Crystal; Space group; Theory; Volume [Å³/atom]
Rb2ZnU2S6; C2/m; r2SCAN+rVV10; 28.7
La2Ir2Si; C2/c, monoclinic; r2SCAN meta-GGA; 21.7
TaWMo6; P4/mmm; r2SCAN meta-GGA; 15.9
Zr2CuAl4; Cmcm, orthorhombic; r2SCAN meta-GGA; 17.1
La3WC3; Cmcm, orthorhombic; r2SCAN meta-GGA; 20.2
ScAuZn4; P6/mmm, hexagonal; r2SCAN meta-GGA; 15.8
Er5Au2Bi; I4/mcm, tetragonal; r2SCAN meta-GGA; 26.0
LaSc2O2N; P-3m1, trigonal; r2SCAN meta-GGA; 12.9
Cu3Se4; C2/m, monoclinic; r2SCAN meta-GGA; 18.6
PbCu2F6; C2/m; r2SCAN+U; 14.5
Tl2Rh2US6; C2/m, monoclinic; r2SCAN meta-GGA; 23.2
Tl2Ce2TiS6; C2/m; r2SCAN+rVV10; 27.2